{"formula": "BaRuZnP (100)", "sg": "P4/nmm, #129", "case": "film thickness 4.0 Å", "xc": "HSE06", "calculated band gap [eV]": 0.00}
{"formula": "Sc2Ag3", "sg": "I4/mmm", "case": "(110) surface, 4.9 Å film", "xc": "HSE06", "calculated band gap [eV]": 0.00}
{"formula": "Mg3WO6 (010)", "sg": "P2_1/c, #14", "case": "film thickness 10.6 Å", "xc": "N12-SX", "calculated band gap [eV]": 4.45}
{"formula": "LaScNiP2 (10-10)", "sg": "P6_3mc, #186", "case": "film thickness 10.4 Å", "xc": "HSE06", "calculated band gap [eV]": 0.00}
{"formula": "SrCaZn2Si2", "sg": "P-3m1", "case": "(11-20) surface, 4.2 Å film", "xc": "HSE06", "calculated band gap [eV]": 0.28}
{"formula": "PbMn2Cl6", "sg": "P-31m", "case": "(11-20) surface, 9.7 Å film", "xc": "PBEsol", "calculated band gap [eV]": 1.47}
{"formula": "Zr2CoGe", "sg": "P21/m", "case": "(001) surface, 20.6 Å film", "xc": "PBEsol", "calculated band gap [eV]": 0.00}
{"formula": "Ti4RhPd", "sg": "P4/mmm, #123", "xc": "HSE06", "calculated band gap [eV]": 0.00}
{"formula": "La6CSb2", "case": "(111)-cut slab, about 12 Å thick, orientation given in the ordered crystal's axes, with gadolinium in place of the outermost lanthanum", "xc": "r2SCAN", "calculated band gap [eV]": 0.00}
{"formula": "In2PSb", "sg": "P21/m", "case": "(010) surface, 11.0 Å film", "xc": "BEEF-vdW", "calculated band gap [eV]": 0.00}
{"formula": "MgGa2 (0001)", "sg": "P6_3/mmc, #194", "case": "film thickness 10.2 Å", "xc": "HSE06", "calculated band gap [eV]": 0.00}
{"formula": "Ag3PTe2S2", "sg": "Pc, #7", "xc": "M06-SX", "calculated band gap [eV]": 1.78}
{"formula": "La2IrPd (010)", "sg": "P2_1/m, #11", "case": "film thickness 4.4 Å", "xc": "PBEsol", "calculated band gap [eV]": 0.00}
{"formula": "Ir2Rh", "sg": "P-3m1", "case": "(10-11) surface, 11.0 Å film", "xc": "HISS", "calculated band gap [eV]": 0.00}
{"formula": "Cs3Cl2Br", "sg": "P-3m1, #164", "xc": "r2SCAN", "calculated band gap [eV]": 5.08}
{"formula": "CrPt3", "sg": "P6_3/mmc, #194", "xc": "HSE06", "calculated band gap [eV]": 0.00}
{"formula": "Al5AsSe4", "sg": "Immm, #71", "xc": "optB88-vdW", "calculated band gap [eV]": 0.00}
{"formula": "Lu2MoO6", "sg": "I-42m", "case": "(101) surface, 15.4 Å film", "xc": "HSE06", "calculated band gap [eV]": 4.67}
{"formula": "K6AsBi", "sg": "P-6m2, #187", "xc": "MN12-SX", "calculated band gap [eV]": 0.54}
{"formula": "Na2ThF6", "sg": "P-31m", "xc": "HSE12+SOC", "calculated band gap [eV]": 9.29}
{"formula": "scheelite-type cesium pertechnetate (001)", "sg": "I4_1/a, #88", "case": "film thickness 13.9 Å", "xc": "r2SCAN", "calculated band gap [eV]": 4.00}
{"formula": "Sr3As2P", "sg": "P-62m, #189", "xc": "PBEsol", "remark": "doubtful: the gap is so narrow that the bands may be crossed or inverted", "calculated band gap [eV]": 0.04}
{"formula": "YSbO3", "sg": "R3m", "xc": "HSE06", "calculated band gap [eV]": 4.79}
{"formula": "Ca2ZnNSb", "sg": "P4/mmm, #123", "xc": "PBEsol", "calculated band gap [eV]": 0.00}